DFT results

We ran ωB97M-V//ωB97X-D3(BJ) on the gas-phase dissociation ZnEt(OiPr)⁻ → Zn(OiPr) + C2H5⁻ (remark: not checked against measurements; the ion is at best metastable) and found that its dissociation energy at 0 K is 3.09 eV.